Ca2MgH6 in P-3m1 | r2SCAN meta-GGA | formation enthalpy -0.49 eV atom⁻¹
SrMo$_{2}$N$_{3}$ in Cmmm | r2SCAN+rVV10 (remark: the magnetic order is undecided) | magnetization M 0.00 μB/atom
AlTaN2 in P63/mmc, (10-10) surface | r2SCAN meta-GGA | E$_{vac}$ − E$_{F}$ 3.67 eV
silver-doped SnSe with a dopant concentration of 10^18.5 cm⁻³, grown at 360 °C and anion share 1 | VASP (PBEsol with hybrid band edges) | log10 hole carrier concentration (cm-3) 18.48 | log10 of the compensating charge concentration in cm⁻³ 14.94 | log10 of the solubility limit in cm⁻³ 18.64 | supersaturation in energy terms -0.0261 eV
Ba$_{2}$PbZrO$_{6}$ in Fm$\bar{3}$m | r2SCAN meta-GGA | mass density 7.27 g/cm3 | energy above the lowest-energy combination of other phases -3 meV atom⁻¹ | E$_{coh}$ per atom 5.70 eV atom⁻¹
Be$_{4}$TeSe$_{3}$(11$\bar{2}$0) surface in R3m | band alignment in G0W0 (on r2SCAN's bands) | IP (G0W0) 6.05 eV
K$_{2}$BaO$_{2}$(0001) surface in R$\bar{3}$m | r2SCAN+rVV10 | VBM depth below vacuum 1.38 eV
C40 chromium disilicide | r2SCAN meta-GGA | calculated E$_{g}$ (direct) 0.79 eV; vs experiment: smallest direct gap = 0.67 eV (optical absorption)
WC/HfO$_{2}$ (2.3 nm)/SiO$_{2}$ (0.7 nm) | Tsu-Esaki tunnelling with the PBEsol/HSE06 barrier and PBEsol band mass | log10 gate leakage -4.53 A/cm²
PbSi$_{2}$O$_{6}$ in C2/c | HSE06 hybrid DFT | calculated E$_{g}$ (direct) 3.28 eV
SrRh2P2 in I4/mmm | DFT (PBE) | formation enthalpy -0.96 eV atom⁻¹
aluminum-doped 4H-SiC with a doping concentration of 10^18.35 cm⁻³, grown at 1700 °C and anion share 1 | HSE06 with charged-cell correction | acceptor transition level relative to the VBM 0.213 eV
Ir$_{3}$Te$_{8}$(10$\bar{1}$1) surface in R$\bar{3}$ | learned potential, on a structure that it relaxed and DFT didn't | adsorption energy of atomic hydrogen with the structure optimized and evaluated by a machine-learning potential -0.79 eV | adsorption energy of atomic sulfur with the structure optimized and evaluated by a machine-learning potential -0.27 eV | ΔE$_{ads}$(H*) − ΔE$_{ads}$(S*) (MLFF energies, MLFF-optimised structures) -0.52 eV
BaMo$_{4}$As$_{3}$ in P4/mmm | r2SCAN meta-GGA | mass density 7.61 g/cm3 | E$_{coh}$ per atom 4.36 eV atom⁻¹ | Fermi-level density of states 0.63 per eV per atom
RhSi$_{2}$(3 3 1) surface in Fm$\bar{3}$m | DFT (PBE) | E$_{vac}$ − E$_{F}$ 4.84 eV
NaRuRhP2 in I-4m2 | r2SCAN+rVV10 | formation enthalpy -0.75 eV atom⁻¹